{"compound": "rhombohedral CsLiInBi", "space_group": "R3m, #160", "method": "r2SCAN", "lowest optical-branch frequency at the BZ center (negative for an imaginary mode) [1/cm]": 46.27}
{"compound": "Sn6PdSe2", "space_group": "P-62m", "method": "PET-OMat-S (machine-learned potential)", "lowest optical-branch frequency at the BZ center (negative for an imaginary mode) [1/cm]": -70.45}
{"compound": "Lu2Ge2O5", "space_group": "P-3m1", "method": "rev-vdW-DF2", "lowest optical-branch frequency at the BZ center (negative for an imaginary mode) [1/cm]": -179.8, "strong-absorption onset (α = 10 μm⁻¹) [eV]": 2.300, "R(589 nm) [%]": 24.54, "refractive index at 589 nm": 2.911, "589 nm extinction coefficient": 0.366, "refractive index at 193 nm": 2.026}
{"compound": "trigonal ordered Sr₀.₅Ca₀.₅AuGa", "space_group": "P3̄m1, #164", "method": "PET-OMAD-S (machine-learned potential)", "lowest optical-branch frequency at the BZ center (negative for an imaginary mode) [1/cm]": 64.40}
{"compound": "cubic NpGa₂", "space_group": "Fd3̄m, #227", "method": "r2SCAN", "remark": "doubtful", "lowest optical-branch frequency at the BZ center (negative for an imaginary mode) [1/cm]": 84.97}
{"compound": "trigonal GaAl₅As₄Sb₂", "space_group": "P3m1, #156", "method": "MACE-MPA-0 (machine-learned potential)", "lowest optical-branch frequency at the BZ center (negative for an imaginary mode) [1/cm]": 36.43}
{"compound": "tetragonal VRuCoCd", "space_group": "P4mm, #99", "method": "PBEsol", "lowest optical-branch frequency at the BZ center (negative for an imaginary mode) [1/cm]": 119.9}
{"compound": "monoclinic Ca₂LaBiO₆", "space_group": "C2/m, #12", "method": "SevenNet-0 (machine-learned potential)", "lowest optical-branch frequency at the BZ center (negative for an imaginary mode) [1/cm]": -37.79}
{"compound": "hexagonal Mg₃PN₃", "space_group": "P6₃/mmc, #194", "method": "PET-OMat-S (machine-learned potential)", "lowest optical-branch frequency at the BZ center (negative for an imaginary mode) [1/cm]": -481.2}
{"compound": "Mg2ZrNi4Ge", "space_group": "P4/mmm", "method": "HSE06", "lowest optical-branch frequency at the BZ center (negative for an imaginary mode) [1/cm]": 46.33}
{"compound": "tetragonal WRh₂Al", "space_group": "P4/mmm, #123", "method": "LDA", "lowest optical-branch frequency at the BZ center (negative for an imaginary mode) [1/cm]": 146.1}
{"compound": "cubic Sc₂GeTe₄", "space_group": "Fd3̄m, #227", "method": "GAM", "lowest optical-branch frequency at the BZ center (negative for an imaginary mode) [1/cm]": 49.59}
{"compound": "Sr2YScAg4Zn4", "space_group": "C2/m", "method": "PBEsol", "lowest optical-branch frequency at the BZ center (negative for an imaginary mode) [1/cm]": 52.56}
{"compound": "VCu3", "space_group": "Pm-3m", "method": "PBEsol", "lowest optical-branch frequency at the BZ center (negative for an imaginary mode) [1/cm]": 165.8}
{"compound": "C12H16Cl2AuN4O8", "space_group": "P-1", "method": "rVV10", "lowest optical-branch frequency at the BZ center (negative for an imaginary mode) [1/cm]": 37.64}
{"compound": "tetragonal V₆WPd", "space_group": "I4/mmm, #139", "method": "SevenNet-0 (machine-learned potential)", "lowest optical-branch frequency at the BZ center (negative for an imaginary mode) [1/cm]": 38.32}
{"compound": "trigonal GaAlNBi", "space_group": "P3m1, #156", "method": "PET-MAD-S 1.6 (machine-learned potential)", "lowest optical-branch frequency at the BZ center (negative for an imaginary mode) [1/cm]": 50.28}
{"compound": "Sc2MnCuAl4", "space_group": "Amm2", "method": "SevenNet-l3i5 (machine-learned potential)", "lowest optical-branch frequency at the BZ center (negative for an imaginary mode) [1/cm]": 114.6}
{"compound": "orthorhombic Co₅PtPdNi₃", "space_group": "Amm2, #38", "method": "EAM (force field)", "lowest optical-branch frequency at the BZ center (negative for an imaginary mode) [1/cm]": 91.61}
{"compound": "tetragonal ordered CoGa₀.₂Al₀.₈", "space_group": "P4/mmm, #123", "method": "PBEsol", "lowest optical-branch frequency at the BZ center (negative for an imaginary mode) [1/cm]": 101.4}
{"compound": "AlGa", "space_group": "R-3m", "system": "-1.5% biaxial strain in the (0001) plane, other dimensions held", "method": "r2SCAN", "lowest optical-branch frequency at the BZ center (negative for an imaginary mode) [1/cm]": 105.8}
{"compound": "rhombohedral In₂AlB₂N₅", "space_group": "R3m, #160", "method": "PET-OMat-S (machine-learned potential)", "lowest optical-branch frequency at the BZ center (negative for an imaginary mode) [1/cm]": 26.40}
{"compound": "hexagonal TaSn", "space_group": "P6₃/mmc, #194", "method": "r2SCAN", "lowest optical-branch frequency at the BZ center (negative for an imaginary mode) [1/cm]": -45.04}
{"compound": "hexagonal MnAl₆Ge₂", "space_group": "P6̄2m, #189", "method": "MACE-MPA-0 (machine-learned potential)", "lowest optical-branch frequency at the BZ center (negative for an imaginary mode) [1/cm]": 97.00}
{"compound": "trigonal V₂Ru", "space_group": "P3̄m1, #164", "method": "SevenNet-l3i5 (machine-learned potential)", "lowest optical-branch frequency at the BZ center (negative for an imaginary mode) [1/cm]": 50.94}
{"compound": "monoclinic Na₂YBiTe₄", "space_group": "P2/m, #10", "method": "MACE-MPA-0 (machine-learned potential)", "lowest optical-branch frequency at the BZ center (negative for an imaginary mode) [1/cm]": 37.12}
{"compound": "orthorhombic CeRu₂BP", "space_group": "Cmcm, #63", "method": "MACE-MPA-0 (machine-learned potential)", "lowest optical-branch frequency at the BZ center (negative for an imaginary mode) [1/cm]": 83.16}
{"compound": "Hf7Co6", "space_group": "R-3m", "method": "MACE-MPA-0 (machine-learned potential)", "lowest optical-branch frequency at the BZ center (negative for an imaginary mode) [1/cm]": 40.65}
{"compound": "TiMo4In", "space_group": "F-43m", "method": "PBEsol", "lowest optical-branch frequency at the BZ center (negative for an imaginary mode) [1/cm]": 131.0}
{"compound": "monoclinic Ti₂Mo₅", "space_group": "C2/m, #12", "method": "PBEsol", "lowest optical-branch frequency at the BZ center (negative for an imaginary mode) [1/cm]": 137.5}
{"compound": "Hf3ZrO8", "space_group": "I-42m", "system": "-2% biaxial strain in the (001) plane", "method": "PBEsol", "lowest optical-branch frequency at the BZ center (negative for an imaginary mode) [1/cm]": 74.97, "average electronic part of the relative permittivity": 5.275, "static refractive index n(0) averaged over directions": 2.297, "birefringence n∥ − n⊥ relative to the optic axis": -0.070}
{"compound": "C5H12Cl2N4OZn", "space_group": "P-1", "system": "at 6 GPa", "method": "r²SCAN+D3(BJ)", "lowest optical-branch frequency at the BZ center (negative for an imaginary mode) [1/cm]": 44.17}